rVV10 run on SnGe4SeTe4 (space group Cm, No. 8), neutral antisite Te on the Ge sublattice (Te_Ge) (site 3 of 4), 30-atom cell finished: calculated HOMO-LUMO energy gap ΔE_HL = 0.000 eV
PBE0@PBE run on ordered GaSe0.75S0.25 (space group P3m1, No. 156) finished: calculated largest energy gap near the Fermi level = 2.337 eV, calculated HOMO-LUMO energy gap ΔE_HL = 2.337 eV
DFT-PBEsol run on Fe2Pt3Ni3 (space group Pmm2), neutral Pt-on-Fe antisite (site 2 of 2), 32-atom cell finished: mean outward relaxation of the nearest neighbours around the defect = 0.043 Å, maximum host-atom displacement = 0.109 Å
DFT-PBE run on Hf4AlN3 (space group P63/mmc), Si substituting for Al, 25% Si finished: DOS within ~0.4 eV of E_F = 0.269 states/eV per atom
SevenNet-l3i5 (machine-learned potential) run on BaPb3S2O10 (space group Cm, No. 8) finished: formation enthalpy = -1.7 eV/atom
DFT-PBE run on CsCl-type MnV finished: calculated band-gap energy = 0.0 eV
DFT-PBE run on Mg2ZnO3 (space group Immm), (001) surface, 13.6 Å film finished: surface formation energy = 2.0 J/m^2
RPBE run on Na-Li-Sc compound NaLi6Sc (space group R-3m, No. 166), (10-10) slab, 4.3 Å film finished: WF = 2.1 eV
DFT-PBEsol run on osmium ruthenium boride OsRuB4 (space group Pmm2, No. 25), (110) slab, 7.3 Å film finished: WF = 5.5 eV
DFT-PBEsol run on cadmium sulfide CdS (space group P63mc, No. 186), (10-10) slab, 7.3 Å film (remark: doubtful: it includes the strain energy of another functional's geometry) finished: surface formation energy = 0.4 J/m^2
DFT-PBEsol run on Fe-Pt-Ni compound Fe5PtNi4 (space group P4/mmm, No. 123), (110) slab, 3.6 Å film finished: magnetic moment per atom = 1.8 μ_B/atom
PET-OMat-S (machine-learned potential) run on 2H-SiC (space group P63mc, No. 186), (10-10) slab, 13.3 Å film, hydrogen-capped finished: surface energy referenced to the bulk and molecular H2 = -0.154 J/m^2
DFT (LDA) run on YCdInO4 (space group R3m), neutral In vacancy, 28-atom cell finished: calculated largest energy gap near the Fermi level = 1.410 eV, calculated HOMO-LUMO energy gap ΔE_HL = 0.000 eV
PET-OMAD-S (machine-learned potential) run on tantalum tungsten molybdenum sulfide Ta2WMoS8 (space group Cm, No. 8) (remark: doubtful: it includes the strain energy of another functional's geometry) finished: formation enthalpy = -1.0 eV/atom
DFT (LDA) run on ordered Hf0.5Zr0.5O2 (space group Pmmn, No. 59) finished: a-axis length = 3.545 Å, lattice parameter b = 3.545 Å, c-axis lattice parameter = 10.19 Å, ρ = 8.657 g cm⁻³, average nearest-neighbor distance = 2.063 Å, min. internuclear distance = 2.057 Å
MS2 run on indium lead telluride InPbTe2 (space group R-3m, No. 166), substitutional Cl impurity at the Te site (Cl_Te), 12.5% Cl finished: DOS within ~0.4 eV of E_F = 0.421 states/eV per atom
HSE06@PBE run on 4H-SnS2, freestanding sheet, 3 layers finished: E_vac − E_VBM = 7.2 eV [experiment: SnS2 (P-3m1): ionisation energy = 6.54 eV]
DFT-r2SCAN run on O1-NiO2 (space group P-3m1), sheet, 1 layer (remark: doubtful) finished: harmonic mean of the directional hole effective masses = 3.413 m₀
PBE+D3 run on Hg2SiO4 (space group Fddd, No. 70), freestanding sheet, 1 layer (remark: doubtful: it includes the strain energy of another functional's geometry) finished: formation enthalpy = -1.1 eV/atom
DFT-PBEsol run on Zr2GeSiO8 (space group I-4) (remark: doubtful: it includes the strain energy of another functional's geometry) finished: formation enthalpy = -2.9 eV/atom
PBE+D3(BJ) run on ZrVAs2Cl2 (space group Pm) finished: a-axis length = 6.019 Å, lattice parameter b = 3.449 Å, c-axis lattice parameter = 6.037 Å, ρ = 4.809 g cm⁻³, average nearest-neighbor distance = 2.496 Å, conventional-cell β = 90.79 degrees
DFT-r2SCAN run on PdAs2 (space group C2/c) finished: calculated band-gap energy = 0.6 eV
DFT-PBEsol run on SnSi6C7 (space group R3m, No. 160), substitutional P impurity at the C site (P_C) (site 4 of 7), 14.3% P (remark: doubtful) finished: net spin magnetic moment per cell = 0.266 μ_B, largest single-site spin moment (m_max) = 0.019 μ_B
DFT-PBEsol run on ordered Si0.5Sn0.5 (space group F-43m, No. 216), neutral Si vacancy (V_Si), 32-atom cell (remark: doubtful: the moment doesn't fit the electron count, so bands are partly filled on this k-mesh) finished: net spin magnetic moment per cell = 0.663 μ_B, largest single-site spin moment (m_max) = 0.030 μ_B
PET-OMat-S (machine-learned potential) run on Mg2GeSiO6 (space group R3), In substituting for Si, 1 in 4 finished: substitution energy = 5.4 eV
DFT-r2SCAN run on tantalum niobium carbide TaNb2C3 (space group R32, No. 155) finished: DOS within ~0.4 eV of E_F = 0.712 states/eV per atom, G_H = 110.3 GPa, Hill Young's modulus E_H = 293.3 GPa, maximum phonon frequency at Γ (simulation cell) = 521.6 1/cm, mixing energy relative to NbC and TaC in the P-6m2 structure = -0.283 meV per atom
DFT-PBE run on FeO (space group Fm-3m) finished: magnetic moment per atom = 2.0 μ_B/atom
DFT-PBEsol run on clinopyroxene MgGeO3 (space group C2/c), (001) surface, 7.6 Å film (remark: doubtful: the cells may differ in a second way, such as a distortion that only some of them made, so their differences needn't come from the stated change) finished: conduction band minimum below the vacuum level = 4.9 eV
DFT-r2SCAN run on 211 MAX phase Nb2AlC, (10-10) slab, 13.5 Å film (remark: doubtful: it includes the strain energy of another functional's geometry) finished: surface formation energy = 3.0 J/m^2
DFT (LDA) run on orthorhombic NiGe (space group Pnma, No. 62), (010) slab, 6.9 Å film finished: WF = 4.9 eV
r2SCANh run on hafnium zirconium sulfide Hf2ZrS6 (space group P-3m1, No. 164) finished: calculated largest energy gap near the Fermi level = 1.549 eV, calculated HOMO-LUMO energy gap ΔE_HL = 1.549 eV
PBE+D3 run on zinc-blende InP (space group F-43m), (110) surface, 6.2 Å film finished: calculated lowest direct bandgap = 1.022 eV [experiment: bulk InP (F-43m): band gap = 1.34 eV (298 K)]